When Ni8P in I4/mmm is calculated with GGA-PBEsol, the bulk modulus is 235 GPa.
When NbCo4Ag in F-43m is calculated with DFT-LDA, the bulk modulus is 244 GPa.
We ran MACE-MPA-0 (machine-learned potential) on BaSr2PbO5 in P-42m and found that its bulk modulus is 71 GPa.
When hR24-WB3 in R-3m is calculated with SevenNet-0 (machine-learned potential), the bulk modulus is 287 GPa.
We ran MACE-MPA-0 (machine-learned potential) on La4Zn4Si3Ge in C2 and found that its bulk modulus is 69 GPa.
When hexagonal AlInCr<sub>4</sub>C<sub>2</sub> in P-6m2 is calculated with MACE-MPA-0 (machine-learned potential), the bulk modulus is 158 GPa.
When tetragonal CuAg<sub>7</sub> in P4/mmm is calculated with EAM (force field), the bulk modulus is 111 GPa.
We ran GGA-PBEsol on tetragonal Rh<sub>2</sub>ThB<sub>2</sub>C in I4/mmm and found that its bulk modulus is 237 GPa.
We ran Stillinger-Weber (force field) on ZnCdHgS3 in Cc and found that its bulk modulus is 68 GPa.
When cubic InTa<sub>4</sub>Se<sub>4</sub>S<sub>4</sub> in F-43m is calculated with PET-MAD-S 1.6 (machine-learned potential), the bulk modulus is 64 GPa.
When monoclinic MnTaTi<sub>4</sub> in C2/m is calculated with PET-OMat-S (machine-learned potential), the bulk modulus is 140 GPa.
We ran r²SCAN on orthorhombic ZnPdLa in Pnma and found that its bulk modulus is 77 GPa.
When orthorhombic Ag<sub>5</sub>Mg<sub>5</sub>SrBa in Pmmm is calculated with SevenNet-0 (machine-learned potential), the bulk modulus is 44 GPa.
We ran PET-OMat-S (machine-learned potential) on monoclinic Al<sub>8</sub>Cu<sub>2</sub>Pt<sub>2</sub>CaSr<sub>3</sub> in Cm and found that its bulk modulus is 57 GPa.
When tetragonal Cd<sub>4</sub>BeSe<sub>5</sub> in I-4 is calculated with PET-OMAD-S+D3(BJ) (machine-learned potential), the bulk modulus is 60 GPa.
When monoclinic Al<sub>2</sub>Cu<sub>2</sub>Ni in Cm is calculated with EAM (force field), the bulk modulus is 82 GPa.
When Ni8Au in I4/mmm is calculated with MACE-MPA-0 (machine-learned potential), the bulk modulus is 190 GPa.
When orthorhombic Hg<sub>3</sub>STe<sub>2</sub> in Cmc2<sub>1</sub> is calculated with GGA-PBEsol, the bulk modulus is 47 GPa.
We ran MACE-MPA-0 (machine-learned potential) on hexagonal PdCo<sub>3</sub> in P6<sub>3</sub>/mmc and found that its bulk modulus is 182 GPa.
We ran PET-OMat-S (machine-learned potential) on MgSc3Ru2Ir2Zn4 in Cm and found that its bulk modulus is 124 GPa.
We ran GGA-PBEsol on cubic MoV<sub>2</sub>Ti in Fm-3m and found that its bulk modulus is 191 GPa.
When Fe2Co2Pd in I4/mmm is calculated with EAM (force field), the bulk modulus is 182 GPa.
When tetragonal Zr<sub>4</sub>ScN<sub>5</sub> in I4/m is calculated with PET-MAD-S 1.6 (machine-learned potential), the bulk modulus is 217 GPa.
When Al3Ga3P5As in P1 is calculated with HSE, the bulk modulus is 87 GPa.